Calculated properties

formula  system  functional  remark  ⟨d⟩ of the stretching bonds [Å]
α-cristobalite SiO2(101) with 4.9 single silanols per nm²  band of the symmetric N-C stretch of CH3 bonded to N (mixed with the rock of CH3 bonded to N; 3 modes per cell) at the reacting site after the step B-O-H* + Hf(NMe2)4 → B-O-Hf(NMe2)3* + HNMe2 (earlier: BCl3 binds at O-H and loses Cl as HCl, then H2O replaces the grafted group's Cl with OH, releasing HCl (twice)), 1.6 nm² cell  rev-vdW-DF2  the product may have lower forms  1.456